Calculated properties

CdNi$_2$O$_4$ (Fd$\bar{3}$m, cubic), NSP calculation | WC (remark: doubtful: it includes the strain energy of another functional's geometry) | energy with respect to the ferromagnetically initialized state 84.71 meV per Ni atom
VTiCN (R3m), +1% uniaxial strain along [1-100] | RPBE | mean density of states in a window of roughly ±0.2 eV centred on E$_F$ 0.419 states/eV per atom | average v$_F$ 4.336 10⁵ m/s
Na₂YAuF₆ (Fm-3m, No. 225) | GGA-PBE | reciprocal of the direction-averaged inverse hole effective mass 2.264 m_0
half-Heusler HfPtSn | GW (G0W0 from PBE) | computed direct band gap 2.417 eV
SbFeO$_3$ (R3m, rhombohedral), uniaxial [1$\bar{1}$00] strain of +1.5% | DFT-LDA | mean density of states in a window of roughly ±0.2 eV centred on E$_F$ 0.678 states/eV per atom | degree of spin polarisation around E$_F$ -69.74 % | largest atomic spin magnetic moment 2.164 μ_B | ΔE vs. the undeformed cell 1.052 meV/atom | uniaxial stress (tension positive) 2.246 GPa
Hf$_2$ZrTiSi$_4$ (Pm, monoclinic), -1.5% (100) biaxial strain | GGA-PBEsol | mean atomic volume 16.0 A^3/atom
Ga$_2$Al$_2$SnO$_8$ (C2/m, monoclinic), +2% (100) biaxial strain | GGA-PBEsol | CBM effective mass 0.30 m_0
WRuIrCo (Pmmm, orthorhombic), uniaxial [100] strain of +0.75% | MACE-MPA-0 (machine-learned potential) | ΔE vs. the undeformed cell 0.737 meV/atom | uniaxial stress (tension positive) 2.396 GPa